orthorhombic PbAl₂O₄ (lead aluminate) [Ama2] was studied in r2SCAN, where its calculated least direct gap equals 4.48 eV.
Within r²SCAN+rVV10, cubic La₄GeSe₃ [Pm3̄m] is found to have a density of 6.25 g/cm³, an energy above competing phases of 9 meV/atom, a cohesive energy of 5.65 eV/atom and a states at Fermi level of 0.44 per eV per atom.